Neutral H in an interstitial position in Hf₃PtSe₈ (space group C2/m, #12) (supercell of 36 atoms) was studied in r2SCAN+D3(BJ), where its displacement d_max of the most displaced host atom equals 0.561 Å. Within PET-OMat-S (machine-learned potential), neutral Pd on the S site in PdV₂S₂Se₄ (space group C2/m, #12) (27-atom cell, chemical potentials of the pure elements) (remark: doubtful: it includes the strain energy of another functional's geometry) is found to have a defect formation enthalpy ΔHf of 1.5 eV. Within hybrid DFT (HSE06), Ba₂NiB₂O₆(0 1 0) (space group C2/m, #12) (7.9 Å thick film) is found to have a largest local magnetic moment (spin contribution) of 1.772 μ_B. Within DFT-PBEsol, the (010) surface of ZrWMoN2 (space group Cc) (7.8 Å film) is found to have a density of states within about 0.2 eV of the Fermi energy of 0.530 states/eV per atom. The (100) surface of RuCuAl4 (space group P4/nbm) (11.9 Å film) was studied in DFT (r2SCAN) (remark: doubtful: it includes the strain energy of another functional's geometry), where its surface energy σ equals 1.7 J m⁻². Within DFT (r2SCAN), a neutral Rh-on-V antisite in VRh7 (space group Fm-3m) (32-atom cell, Rh-rich) is found to have a defect formation enthalpy ΔHf of -0.1 eV. V₅Cr₄Ni(1 0 1) (space group P4/mmm, #123) (5.7 Å thick film) was studied in DFT-PBEsol, where its vacuum work function equals 3.9 eV. Ag₄Cu(1 0 0) (space group P4/nmm, #129) (8.6 Å thick film) was studied in HSE12 (remark: doubtful: it includes the strain energy of another functional's geometry), where its surface energy σ equals 1.0 J m⁻². FeRh₂Pt(1 0 0) (space group I4̄m2, #119) (5.7 Å thick film) was studied in vdW-DF-C09, where its net spin moment equals 1.0 μB per atom. A neutral Ti-on-Pd antisite in TiRh2Pd (space group P4/mmm) (32-atom cell, from the pure elements) was studied in r2SCAN+SOC, where its defect formation enthalpy ΔHf equals -0.8 eV. Within r2SCAN+D3(BJ), an O substitutional on S in ZnPS₃ (space group R3̄, #148) (1-in-24 replacement) is found to have a lattice parameter along the a axis of 5.921 Å, a lattice constant c of 19.22 Å, an avg. dopant–NN distance of 1.527 Å and a change in average atomic volume of -0.864 %. A W substitutional on Hf (13-fold site) in Hf₅Te₄ (space group I4/m, #87) (1-in-15 replacement) was studied in optB88-vdW (remark: doubtful: it includes the strain energy of another functional's geometry), where its substitution energy equals 1.9 eV. W₃Pd (space group Pm3̄n, #223) was studied in LAK, where its ΔEf equals 0.3 eV atom⁻¹. YZnNiGe₂(1 0 0) (space group I4̄m2, #119) (6.0 Å thick film) was studied in hybrid DFT (HSE06) (remark: doubtful), where its density of states within about 0.2 eV of the Fermi energy equals 0.366 states/eV per atom. Within DFT-PBEsol, In₅NP₃As (space group Cm, #8) is found to have a minimum optical phonon frequency ω_min at the Γ point (imaginary modes negative) of 45.77 cm^-1. Within DFT (LDA), CsCuF₃ (space group I4/mcm, #140) is found to have a density of states within about 0.4 eV of the Fermi energy of 0.219 states/eV per atom. The (010) surface of SrZn2Al5 (space group Immm) (14.6 Å film) was studied in hybrid DFT (HSE06), where its calculated Eg equals 0.0 eV. Within hybrid DFT (HSE06), PdAuSb₂(101̄0) (space group P3̄m1, #164) (11.1 Å thick film) is found to have a calculated Eg of 0.0 eV. CaIrGaSn(0 1 0) (space group Cmc2₁, #36) (10.5 Å thick film) was studied in DFT-PBEsol (remark: doubtful), where its density of states within about 0.2 eV of the Fermi energy equals 0.522 states/eV per atom. Within HLE16, CaHOF(1 0 0) (space group Pmn2₁, #31) (8.8 Å thick film) is found to have a valence band maximum below the vacuum level of 6.8 eV. Within hybrid DFT (HSE06), Yb2Co3NiSi4 (space group C222) (remark: doubtful: it includes the strain energy of another functional's geometry) is found to have an excess enthalpy over a mechanical mixture of I4/mmm YbNi₂Si₂ and I4/mmm YbCo₂Si₂ of 4.070 meV per atom. Within DFT-PBEsol, Ti₃Sb (space group I4/mcm, #140) is found to have a ΔEf of -0.4 eV atom⁻¹. Ca₂YAu₃ (space group Cmmm, #65) was studied in MS-B86bl, where its density of states within about 0.4 eV of the Fermi energy equals 0.580 states/eV per atom. A neutral Ir monovacancy (next to 12 Ir) in Ir₇Rh (space group Fm3̄m, #225) (Rh-rich limit, 32-atom supercell) was studied in DFT (LDA) (remark: doubtful: it includes the strain energy of another functional's geometry), where its defect formation enthalpy ΔHf equals 2.2 eV. Neutral C in an interstitial position in Ca₂Cu₄ZnGe₃ (space group P4̄m2, #115) (supercell of 30 atoms) was studied in vdW-DF2, where its density of states within about 0.4 eV of the Fermi energy equals 0.377 states/eV per atom. Within DFT-PBEsol, a Ga substitutional on Tl (site 1 of 2) in TlInBr₃ (space group R3, #146) (1-in-6 replacement) is found to have a substitution energy of 0.8 eV. Neutral Pt on the Ni site (site 2 of 2) in PtNi₆Ge (space group P6̄m2, #187) (supercell of 24 atoms) was studied in DFT-PBEsol (remark: doubtful), where its total magnetization of the cell equals 4.811 μ_B. Within mTASK, the (11-20) surface of PdAl4Si (space group R-3m) (4.2 Å film) is found to have a vacuum work function of 4.3 eV. Within DFT (r2SCAN), Cd substituting for Al in V2AlC MAX phase (space group P63/mmc) (1 in 8) is found to have a density of states within about 0.4 eV of the Fermi energy of 0.554 states/eV per atom. The (10-10) surface of GaAl2C (space group P63/mmc) (10.6 Å film) was studied in DFT (LDA) (remark: doubtful: it includes the strain energy of another functional's geometry), where its surface energy σ equals 1.6 J m⁻². Cs₂UO₄(1 0 0) (space group I4/mmm, #139) (8.7 Å thick film) was studied in hybrid DFT (HSE06), where its surface energy σ equals 0.4 J m⁻². Within DFT-PBEsol, a neutral Ga monovacancy (next to 2 N) in Ga₅NAs₄ (space group Imm2, #44) (supercell of 30 atoms) is found to have a density of states within about 0.4 eV of the Fermi energy of 0.253 states/eV per atom.